Calculated properties

crystal & space group & method & remark & mixing energy relative to ZrMnCoGe and ZrMnCoSi in the F-43m structure [meV/atom] \\
\hline
orthorhombic Zr$_{3}$Mn$_{3}$Co$_{3}$Si$_{2}$Ge & No. 44 & DFT (LDA) & doubtful: it includes the strain energy of another functional's geometry & -0.416 \\